{"formula": "R-type H-MoTe2 homobilayer with AbA BcB registry", "case": "site order bottom to top, uppercase = anion, symmetric double-gate doping, T_el = 300 K, fixed ions", "xc": "DFT-LDA", "remark": "not checked against measurements", "fraction of the 2DHG in layer 1 from the bottom at sheet density p_s = 3×10¹³ cm⁻²": 0.45, "fraction of the 2DHG in layer 2 from the bottom at sheet density p_s = 3×10¹³ cm⁻²": 0.55, "fraction of the 2DHG in layer 1 from the bottom at sheet density p_s = 1×10¹³ cm⁻²": 0.46, "fraction of the 2DHG in layer 2 from the bottom at sheet density p_s = 1×10¹³ cm⁻²": 0.54, "fraction of the 2DHG in layer 1 from the bottom at sheet density p_s = 0.3×10¹³ cm⁻²": 0.46, "fraction of the 2DHG in layer 2 from the bottom at sheet density p_s = 0.3×10¹³ cm⁻²": 0.54}